DFT results

With HSE06 on r2SCAN geometries, we obtain for a Ga atom (with a share of the trapped electrons; neighbours O at 1.80 and 1.89 Å; nearest metal Ga at 2.46 Å; 3.21 Å from the defect) at interstitial H (charge -1; as a hydroxyl; nearest metals Zn at 2.4 Å, Ga at 2.5 Å, In at 2.5 Å, In at 2.8 Å and Ga at 3.2 Å) in amorphous InGaZnO4 with a low mass density of 5.53 g cm⁻³ (remark: such values missed their lab check; a learned potential made the glass; metals trap two of the electrons, and in HSE06 such forms are almost never as stable as charge +1; includes a lasting rearrangement of the glass) a C_Q (e²qQ/h) of ⁷¹Ga of 60.4 MHz and a quadrupolar asymmetry parameter ηQ of 0.82.